amorphous ternary oxide containing gallium and zinc in a mole ratio of 1 to 5, H atom (of a hydroxyl; nearest O at 0.984 and 1.88 Å; its O has Zn at 1.97 Å (which has 4 O), Zn at 2.06 Å (3 O), Zn at 2.36 Å (5 O)) at interstitial H (charge -1; as a hydroxyl; nearest metals Zn at 2.5 Å, Zn at 2.6 Å, Zn at 2.7 Å, Zn at 2.8 Å and Zn at 2.9 Å)
functional: DFT-r2SCAN
remark: such values missed their lab check, which had only other elements; a learned potential made the glass; metals trap two of the electrons, and in HSE06 such forms are almost never as stable as charge +1; includes a lasting rearrangement of the glass
²H QCC (C_Q): 0.238 MHz
EFG asymmetry parameter η: 0.05